Q: What does r²SCAN on HSE06 geometries give for a nearest-neighbor As_Si–S_O pair in alpha-quartz silica (charge 0, spin 1/2, about C1 symmetry, nucleus: S with 1 Si at 2.07 Å and 1 As at 2.34 Å, part of the defect and with the most spin) (remark: the isotropic part lacks core polarization)?
A: The isotropic ³³S hyperfine coupling a is 35.7 MHz and the axial ³³S hyperfine coupling b (A∥ = a + 2b) is 47.6 MHz.

Q: What does PBEsol on HSE06 geometries give for a nearest-neighbor Nb_Hf–S_O pair in monoclinic hafnium oxide (P2_1/c) (charge 0, spin 1/2, on the O site with 3 Hf at a mean 2.08 Å, about C1 symmetry, nucleus: S with 1 Nb at 2.31 Å and 2 Hf at 2.38 to 2.53 Å, part of the defect, 2.31 Å from the atom with the most spin) (remark: the isotropic part lacks core polarization)?
A: The isotropic ³³S hyperfine coupling a is -5.05 MHz and the axial ³³S hyperfine coupling b (A∥ = a + 2b) is 1.96 MHz.

Q: What does r²SCAN on HSE06 geometries give for O on N's site next to S on N's site in wurtzite AlN (P63mc) (charge +1, spin 1/2, about C1 symmetry, nucleus: S with 4 Al at 2.21 to 2.28 Å, part of the defect, 2.28 Å from the atom with the most spin) (remark: this charge is never the stable one; the isotropic part lacks core polarization)?
A: The isotropic ³³S hyperfine coupling a is -1.02 MHz and the axial ³³S hyperfine coupling b (A∥ = a + 2b) is 0.04 MHz.

Task: estimate the DD-PBE0 on HSE06 geometries result for a nearest-neighbor Mg_C–S_C pair in carbon (C) (Fd-3m) (charge +1, spin 1/2, about C3v symmetry, nucleus: S with 3 C at 1.75 Å and 1 Mg at 2.16 Å, part of the defect, 2.52 Å from the atom with the most spin) (remark: the isotropic part lacks core polarization).
Answer: isotropic ³³S hyperfine coupling a 272 MHz and axial ³³S hyperfine coupling b (A∥ = a + 2b) 16.0 MHz

Task: estimate the HSE result for a nearest-neighbor Be_Ga–S_O pair in monoclinic gallium oxide (charge 0, spin 1/2, on the Ga site with 4 O at a mean 1.84 Å and the O site with 3 Ga at a mean 1.91 Å, about Cs symmetry, nucleus: S with 1 Be at 2.17 Å and 2 Ga at 2.32 Å, part of the defect and with the most spin) (remark: this charge is never the stable one; the isotropic part lacks core polarization).
Answer: isotropic ³³S hyperfine coupling a 19.8 MHz and axial ³³S hyperfine coupling b (A∥ = a + 2b) 75.2 MHz

Q: What does DD-PBE0 on HSE06 geometries give for a S_O center in HZO (HfZrO4) (Pc) (polar orthorhombic phase, Hf and Zr in alternate (001) planes, charge +1, spin 1/2, on the O site with 2 Hf and 1 Zr at a mean 2.11 Å, about C1 symmetry, nucleus: S with 2 Hf at 2.37 to 2.47 Å, 1 Zr at 2.50 Å and 2 O at 2.60 to 2.65 Å, part of the defect and with the most spin) (remark: this charge is never the stable one; the isotropic part lacks core polarization)?
A: The isotropic ³³S hyperfine coupling a is 23.1 MHz and the axial ³³S hyperfine coupling b (A∥ = a + 2b) is 68.5 MHz.

Task: estimate the DD-PBE0 on HSE06 geometries result for a nearest-neighbor S_Si–Sn_Si pair in silicon (Si) (charge +1, spin 1/2, about C3v symmetry, nucleus: S with 3 Si at 2.41 to 2.42 Å and 1 Sn at 2.65 Å, part of the defect, 2.41 Å from the atom with the most spin) (remark: probably depends on the cell's size; the isotropic part lacks core polarization).
Answer: isotropic ³³S hyperfine coupling a 279 MHz and axial ³³S hyperfine coupling b (A∥ = a + 2b) 0.92 MHz

Q: What does HSE give for a nearest-neighbor S_O–S_O pair in zinc oxide (ZnO) (charge +1, spin 1/2, about Cs symmetry, nucleus: S with 4 Zn at 2.27 to 2.34 Å, part of the defect and with the most spin, mean of 2 alike) (remark: this charge is never the stable one; the isotropic part lacks core polarization)?
A: The isotropic ³³S hyperfine coupling a is 31.5 MHz and the axial ³³S hyperfine coupling b (A∥ = a + 2b) is 38.4 MHz.

Task: estimate the DD-PBE0 on HSE06 geometries result for S on O's site in monoclinic ZrO2 (P21/c) (charge +3, spin 1/2, on the O site with 3 Zr at a mean 2.09 Å, about C1 symmetry, nucleus: S with 1 O at 1.64 Å and 4 Zr at 2.52 to 3.09 Å, part of the defect and with the most spin) (remark: this charge is never the stable one; the isotropic part lacks core polarization).
Answer: isotropic ³³S hyperfine coupling a 92.9 MHz and axial ³³S hyperfine coupling b (A∥ = a + 2b) 59.2 MHz

Q: What does HSE give for a nearest-neighbor S_P–Va_P pair in indium phosphide (InP) (charge +1, spin 1/2, about C1 symmetry, nucleus: S with 3 In at 2.58 to 2.61 Å, part of the defect, 6.27 Å from the atom with the most spin) (remark: this charge is never the stable one; the isotropic part lacks core polarization)?
A: The isotropic ³³S hyperfine coupling a is 24.8 MHz and the axial ³³S hyperfine coupling b (A∥ = a + 2b) is 1.06 MHz.

Task: estimate the HSE result for O on As's site next to S on As's site in zinc-blende GaAs (F-43m) (charge +1, spin 1/2, about Cs symmetry, nucleus: S with 4 Ga at 2.44 to 2.50 Å, part of the defect, 2.5 Å from the atom with the most spin) (remark: this charge is never the stable one; the isotropic part lacks core polarization).
Answer: isotropic ³³S hyperfine coupling a 25.7 MHz and axial ³³S hyperfine coupling b (A∥ = a + 2b) 4.85 MHz